First-principles data

DFT (r2SCAN) predicts that Ti₄C₂SbSe (P6̄m2) has an elastic constant (C11) of 255 GPa, an elastic constant (C12) of 129 GPa, an elastic constant (C13) of 91.4 GPa, an elastic constant (C33) of 290 GPa and an elastic constant (C44) of 113 GPa.
DFT (r2SCAN) gives Y₂MnCoSi₂C (Cm) an elastic constant (C44) of 108 GPa, an elastic constant (C55) of 72.0 GPa, an elastic constant (C66) of 81.3 GPa, an elastic constant (C15) of 10.9 GPa, an elastic constant (C25) of 5.0 GPa and an elastic constant (C35) of -22.9 GPa.